Simulation summary

clean Ru(0001), reaction [C4H9S]* + AlEt3 → Et* + [C4H9S]AlEt2 (AlEt3 = triethylaluminium) at a full inhibitor layer of butanethiol (bound by BuSH → C4H9S* + ½ H2; 5.7 per nm²), cell footprint 1.57 nm², gas pressure set to 10 Pa by transition-state theory on optB88-vdW//r2SCAN+rVV10 (remark: not checked against measurements; from a constrained structure, not a true saddle; the final products' energy is unknown; with estimated vibrations) => log10 of the net rate per site in s⁻¹, ignoring competing reactions (150 °C) -37.0, log10 of the net rate per site in s⁻¹, ignoring competing reactions (250 °C) -30.4, log10 of the net rate per site in s⁻¹, ignoring competing reactions (350 °C) -26.0